Q: What does DFT (r2SCAN) give for the nickel gallium germanide Ni₁₄GaGe (P4/mmm)?
A: The nearest-neighbour spacing d(Ni–Ni) is 2.45 Å, the closest Ni–Ga contact distance is 2.49 Å and the closest Ni–Ge contact distance is 2.49 Å.